Simulation summary

We ran r2SCAN molecular dynamics on a primary knock-on antimony atom in cubic aluminium antimonide in F-43m, No. 216 (PKA coordinated by 4 Al, 144-atom supercell, 0 K, recoil direction [-0.2 -1 -0.57], 29° from the direction to a bonded neighbor, impact parameter 1.3 Å with the Al atom 2.3 Å ahead, single trajectory, PKA energy 17.2 eV) and found that its E_pot(t = 859.94 fs) − E_pot(perfect crystal) is 8.76 eV and its E_pot(t = 1293.34 fs) − E_pot(perfect crystal) is 7.48 eV. When gaseous PMe (name: methylphosphorus) is calculated with binary-encounter-Bethe (BEB) theory on G0W0 levels//ωB97X-D3(BJ) (remark: not checked against measurements), the total EI cross section (10 eV) is 0.188 Å², the total EI cross section (12 eV) is 0.723 Å², the total EI cross section (15 eV) is 1.66 Å², the total EI cross section (20 eV) is 3.41 Å², the total EI cross section (30 eV) is 5.66 Å² and the total EI cross section (50 eV) is 7.12 Å². When Te on O's site in α-Al2O3 in R-3c (net spin 1 μB at charge +3 and 0 μB at charge +2, in a metastable form at charge +2) is calculated with DD-r2SCAN (remark: one charge is never the lowest (negative U); such values missed their lab check), the vertical emission energy for radiative electron capture at charge state +3 is 3.83 eV, the optical ionization energy (vertical) for electron detrapping from charge +2 is 7.11 eV, the E_em^vert (h⁺ capture, initial q = +2) is 3.04 eV and the E_opt (vertical), hole photoionization to the valence band from charge +3 is 6.32 eV. We ran harmonic transition-state theory on RPBE//rev-vdW-DF2 on MoOCl4* dissociation to MoOCl3* + Cl* on CO/Mo(321) with 7.2 CO species/nm² (periodic surface cell of 1.11 square nanometres) (remark: the layer rearranges into a higher form than its reference, and a lower one may exist; any barrier to entering the layer is left out; may be too fast, as any rise to the separated fragments isn't counted) and found that its log₁₀ of the reaction probability per gas-surface collision at 300 °C, without blocking by the layer is 0.0. When the elementary step Hf(NH3)I4* → HfI4* + NH3* on HfN(100) with mixed Hf/N termination is calculated with harmonic transition-state theory on RPBE//rev-vdW-DF2 (remark: only an estimate, as no saddle converged), the log10 k_fwd (s⁻¹) at 200 °C is 8.2, the log10 k_fwd (s⁻¹) at 300 °C is 9.3, the log10 k_fwd (s⁻¹) at 400 °C is 10.1 and the log10 of the reverse rate constant in s⁻¹ at 300 °C, per site at unit coverages is 8.8. When a cluster of 4 zinc atoms on an octahedrally coordinated (1T) PtSe2 monolayer (minimum-energy configuration found, non-reacted with the surface) is calculated with r2SCAN+rVV10 (remark: this method missed its lab check; the flat form isn't level), the binding energy per atom relative to isolated adatoms (positive = bound) is 0.30 eV, the reaction energy for cluster(N) → cluster(N−1) + isolated adatom, all adsorbed is 0.51 eV, the per-atom energy with the bulk metal as zero is 1.05 eV, the per-atom atomisation energy of the adsorbed cluster into gas-phase atoms, leaving the clean slab is 0.64 eV and the fragmentation energy into adsorbed clusters of 2 and 2 atoms is 0.67 eV. When lanthanum-site germanium in rhombohedral lanthanum aluminum oxide (growth conditions Δμ_Ge = 0 eV and Δμ_La = 0 eV, measured from the elemental solids or gases) is calculated with r2SCAN with HSE06 band edges (remark: not checked against measurements), the E_form at the VBM (q = +1) is 6.44 eV, the E_form at the VBM (q = 0) is 8.63 eV, the E_form at the VBM (q = -1) is 10.47 eV and the E_form (E_F at midgap) is 7.81 eV. When a complex of an oxygen-site vacancy and zirconium-site lanthanum in baddeleyite (zirconium oxide) (lowest-energy configuration for each charge state) is calculated with DD-r2SCAN (remark: not checked against measurements), the Ω_rel for q = -1 with E_F at the valence-band maximum is 10.0 Å³, the relaxation volume ΔV_rel of the -1 charge state, Fermi energy at the conduction band edge is 9.7 Å³, the slope of defect formation energy vs. (001) biaxial tensile strain, charge state -1, Fermi level at VBM is -190 meV/% and the formation energy strain slope, uniaxial tension ∥ [100], q = -1, E_F − E_VBM = 0 is -82 meV/%. When tantalum in an interstitial position in magnesium aluminum oxide spinel is calculated with DFT-r2SCAN, the closest tantalum–oxygen distance, charge state +5 is 1.91 Å, the closest tantalum–oxygen distance, charge state +4 is 1.98 Å, the closest tantalum–oxygen distance, charge state +3 is 2.04 Å, the closest tantalum–oxygen distance, charge state +2 is 2.12 Å, the closest tantalum–oxygen distance, charge state +1 is 1.87 Å and the closest tantalum–oxygen distance, charge state 0 is 1.89 Å. When a Zn atom (bonded to 4 O; 3.33 Å from the defect) at an O vacancy (charge 0; the missing O was bonded to 4 Zn; nearest metals Zn at 1.7 Å, Zn at 1.8 Å, Zn at 1.9 Å, Zn at 2.1 Å and Zn at 3.2 Å) in non-crystalline In-Zn oxide of metal composition In:Zn = 1:5 is calculated with LAK on r2SCAN geometries (remark: such values missed their lab check; a learned potential made the glass; it may ionize in a larger cell), the nuclear quadrupole coupling constant C_Q of ⁶⁷Zn is 34.3 MHz. We ran LC-ωPBE-D3(BJ)/SMD//B3LYP-D4 on aqueous-phase scission of the silicon–oxygen bond in Si(OSiH3)(OH)F-OSiH3 (a molecular model for SiO2) by the H2PO4⁻ ion (3 additional explicit H₂O, etchant at 1 mol L⁻¹, alternative pathway (associative) rather than the lowest found) (remark: this method missed its lab check) and found that its Gibbs free energy of activation ΔG‡ at 25 °C for the greatest climb from the reactants or any previously reached minimum is 49.1 kJ/mol. When an O atom (of a hydroxyl; neighbours In at 2.19 Å (which has 5 O), In at 2.27 Å (6 O), In at 2.29 Å (6 O); H at 0.987 Å; 0.99 Å from the defect) at interstitial H (charge +1; as a hydroxyl; nearest metals In at 2.6 Å, In at 2.7 Å, In at 2.8 Å, Zn at 3.0 Å and In at 3.1 Å) in non-crystalline In-Zn oxide of metal composition In:Zn = 1:1 (broadened by 1 eV, energy scale aligned to the experimental peak of ZnO) is calculated with LAK with a full core hole on r2SCAN geometries (remark: such values missed their lab check; a learned potential made the glass), the onset energy of the oxygen K-edge NEXAFS spectrum at the 0.25 Mb level is 533.11 eV, the center of gravity of the O K-edge absorption from 528 to 548 eV is 539.45 eV, the photon energy of the 1st of 3 absorption maxima at the oxygen K edge is 534.7 eV, the energy of the 2nd of 3 maxima in the oxygen K-edge X-ray absorption spectrum is 536.8 eV and the O K-edge absorption peak energy (3rd of 3 peaks) is 540.9 eV. When the reaction O-H* + Zr(NMe2)4 → O-Zr(NMe2)3* + HNMe2 (first ligand exchange) on SiO2 (amorphous, OH coverage 4.1 nm⁻²) (computational cell spanning 1.45 nm^2) is calculated with r2SCAN+rVV10 (remark: this method missed its lab check on barriers; a higher saddle may lie on the way; a lower path may exist; one patch of a glass that a learned potential made; other bonds change too; the saddle covers only a later part of the step; the saddle covers only part of the step), the E_a,rev (from adsorbed products) is 0.17 eV. When an O atom (bonded to 3 Ga; 3.91 Å from the defect) at interstitial H (charge -1; as a hydroxyl; nearest metals Ga at 2.4 Å, Ga at 2.5 Å, Ga at 2.8 Å, Ga at 3.0 Å and Ga at 3.0 Å) in a-Ga2O3 is calculated with DFT-r2SCAN (remark: such values missed their lab check; a learned potential made the glass; metals trap two of the electrons; includes a lasting rearrangement of the glass), the oxygen-17 quadrupolar coupling C_Q is 6.05 MHz and the EFG asymmetry parameter η is 0.48. When Ru on Zr's site in ZrSiO4 in I41/amd is calculated with DFT-r2SCAN, the Bader charge on Ru for defect charge state q = +2 is 2.27 e, the Bader charge on Ru for defect charge state q = +1 is 2.21 e, the Bader charge on Ru for defect charge state q = -1 is 1.89 e and the Bader charge on Ru for defect charge state q = -4 is 0.31 e. When the etch step (*Si)GeBr3 + HBr(g) → *SiH + GeBr4(g) (HBr breaking the last Ge-Si back bond) on H-terminated Si(111) (one H per surface Si atom) (lateral cell size: 1.15 nm²) is calculated with r2SCAN+rVV10, the zero-point contribution to the activation barrier measured from the adsorbed reactant is -0.07 eV, the zero-point energy correction to the TS energy with respect to the isolated reactants is -0.04 eV, the zero-point energy term in the adsorption energy of the pre-reaction complex is 0.03 eV and the ZPE contribution to the overall reaction energy (reactants and products both separated) is 0.06 eV. When beryllium diffusion by exchange with a vacancy in cubic nickel disilicide in Fm-3m, No. 225 (Si sublattice, paired with V_Si, rich limits at the elemental references or the onset of spontaneous vacancy formation, other compounds not considered) is calculated with DFT-r2SCAN (remark: this method missed its lab check; an upper bound; diffusion in real samples may be far faster), the activation energy for diffusion including vacancy formation in the nickel-rich limit is 1.68 eV and the activation energy for diffusion including vacancy formation in the silicon-rich limit is 1.85 eV. When a Zn atom (bonded to 4 O; 3.79 Å from the defect) (the higher in coupling of 2 such) at an O vacancy with one H 3.4 Å away (charge -1; as H on metal; the missing O was bonded to 4 Zn; the metals nearest to the vacant site are In at 1.8 Å, Zn at 1.9 Å, Zn at 1.9 Å, Zn at 2.7 Å and Zn at 3.1 Å) in non-crystalline In-Zn oxide of metal composition In:Zn = 1:3 is calculated with DFT-r2SCAN (remark: such values missed their lab check; a learned potential made the glass; it may ionize in a larger cell; metals trap two of the electrons, and in HSE06 such forms are almost never as stable as charge +1), the nuclear quadrupole coupling constant C_Q of ⁶⁷Zn is -12.9 MHz and the EFG asymmetry parameter η is 0.68. When a complex of hafnium-site titanium and hafnium-site magnesium in hafnium zirconate in Pc, No. 7 (polar orthorhombic phase, Hf and Zr in alternate (001) planes, charge 0, atom: Ti with 6 O at 1.84 to 2.29 Å, part of the defect) is calculated with DFT-r2SCAN, the ground-state partial charge on titanium from Bader analysis is 2.29 e. When wurtzite GaN with Ca on 8.33% of the cation sites and Si on 8.33% of the cation sites ((0001) film at -2% biaxial strain, one quasi-random Ga40Ca4Si4N48 cell, uniform polarization reversal through the layered hexagonal structure) is calculated with HSE06 on r2SCAN+rVV10 geometries, the theoretical band gap (at the transition state) is 2.4 eV. We ran PBEsol ΔSCF on r2SCAN+rVV10 geometries on an O atom (in CO; bonded to C) of reacted W(CO)6 (split into C5O5W (on Cu) and CO (on Cu)) on bare Cu(100) slab (coverage 0.99 × 10¹⁴ cm⁻²) (remark: its lab check passed, but had no case like this; other products may be lower) and found that its O 1s core-level binding energy (CLBE, Fermi-level reference, aligned to one measured peak) is 530.87 eV. When N_2O≡Si dangling bond near the Si(001)/Si2N2O interface (3.4 Å into the amorphous Si2N2O from interface 2, total charge 0, reaction: Si• + HF → Si-F + H) is calculated with r2SCAN+rVV10 (remark: one path at one site in one model; the released atom ends up bonded, not free; an end point may not be fully relaxed; the reactants have a lower arrangement; not checked against measurements), the energy of the final state relative to the initial state is -1.15 eV. When a surface Ti atom (bonded to 5 O, and to N of the adsorbate; 0.9 Å below the adsorbate-free surface's top heavy atom) beside reacted Hf(NMe2)4 (split into C6H18HfN3 (on O and Ti) and C2H6N (on Ti)) on clean (110) face of TiO2 in the rutile structure (coverage 0.87 × 10¹⁴ cm⁻²) is calculated with HSE06 ΔSCF on r2SCAN+rVV10 geometries (remark: its lab check passed, but had no case like this; its calibration, in a metal, may not carry over; other products may be lower; less sure, as electrons probably drifted into a level that the hole pulls down; less sure for a transition metal in a compound), the E_B(Ti 2p3/2) (adsorbate-free surface E_vac = 0, calibrated to one experimental line) is 463.57 eV. We ran r2SCAN+rVV10 on Bi on Zn's site in MgZnSe2 in P-4m2 (an ordered alloy) and found that its number of singly occupied orbitals in the +1 charge state is 0.0, its number of singly occupied orbitals in the 0 charge state is 1 and its number of singly occupied orbitals in the -1 charge state is 0.0. When an O dangling bond (backed by one Si) with added F near the interface of SiO2 on Si(001) (model 2) (z = 3.8 Å into amorphous SiO2, with z = 0 at interface 2) is calculated with HISS (remark: one site in one model; one charge is only metastable; a lower structure may be missing; the passivant doesn't stay bonded at the defect; the defect moves or rebonds away from this site; a nearby site is lower; a lower state of another sort isn't counted; its depth differs with its charge; the same calculation in HSE06 missed its lab check), the thermodynamic charge-state transition energy (0/-1) from the top of the silicon valence band is -1.16 eV. When the fifth intermediate in the aqueous cleavage of the Si-N bond of Si(SiH3)2(NH2)-NHSiH3 (a cluster model of silicon-rich nitride) by water (helped by H3PO4) (3 further explicit waters, etchant at 1 mol/L, associative path; at this point: adduct) is calculated with B3LYP-D4/C-PCM, the d(Si–N) for the bond to the leaving group is 2.204 Å, the new Si–O bond length is 1.657 Å and the bond angle between the newly attached and departing groups is 86 degrees. When an ordered monolayer of the thiol C6H6S (R-SH → RS* + ½ H2, R = phenyl) on bare WC(0001), ending in W (packing density 3.42 molecules/nm², 1 per supercell) is calculated with r2SCAN+rVV10 on rev-vdW-DF2 geometries (remark: not checked against measurements; a ring has leant over, and binds through its carbons), the ΔE_rxn per molecule (vs uncoated surface + gas, negative if favourable) is -3.08 eV. We ran DFT-r2SCAN on interstitial N in TiSi2 in Cmcm (most stable site, N next to 3 Si and 2 Ti, N taken from N2 gas) (remark: not checked against measurements) and found that its solution energy E_sol excluding zero-point energy is 1.12 eV and its zero-point-corrected energy of solution ΔE_sol is 1.16 eV. When the gas-phase protolysis HfI4 + CH3SH → Hf(CH3S)I3 + HI is calculated with CCSD(T)//ωB97X-D3(BJ) (remark: the same calculation in ωB97M-V missed its lab check on activation energies; its basis overbinds saddles with such heavy atoms, so the barrier is probably too low), the singlet TS enthalpy relative to isolated reactants (T = 298 K) is 59.2 kJ/mol. We ran r2SCAN on r2SCAN+rVV10 geometries on a slab model of the orthorhombic Pca21 Hf0.5Zr0.5O2 (001) surface (free-standing, 6 cation layers) (polar axis c, Hf and Zr in alternating planes, 1×2 cell, with 2 OH⁻ on the positive face and 2 H⁺ on the negative face, doped with 1 Be for Hf and 1 O vacancy per 53 Å² cell, dopants in the middle layers) (remark: not checked against measurements; the doped film is only metastable; includes a rearrangement of a face) and found that its solution energy per beryllium atom from wurtzite BeO, releasing monoclinic HfO2 is 1.872 eV per Be. When a free-standing Hf0.5Zr0.5O2 slab (parent phase: monoclinic P21/c, orientation: (-111), cation layers: 6) (Hf and Zr in alternate planes, bare, doped with 2 Sm for Hf and 1 O vacancy per 44 Å² cell, dopants in the middle layers) is calculated with r2SCAN+rVV10 (remark: not checked against measurements), the energy of solution of Sm from cubic bixbyite Sm2O3, releasing monoclinic HfO2 is 0.788 eV per Sm and the abs. change in face-to-face E_vac offset (doped vs. undoped) is 0.54 eV. When N2 (one molecule) on pristine free-standing single-layer InSe is calculated with HSE06-D3(BJ) on r2SCAN+rVV10 geometries (remark: r2SCAN+rVV10 missed its lab check on the few such cases measured; bonds of the sheet break open; partly strain, at r2SCAN+rVV10's lattice constant), the relative energy of the membrane-crossing TS (free gas + sheet = 0) is 3.55 eV, the permeation barrier height E(TS) − E(physisorbed) is 3.68 eV and the energy barrier from the in-pore well to the highest point of the permeation path is 0.94 eV.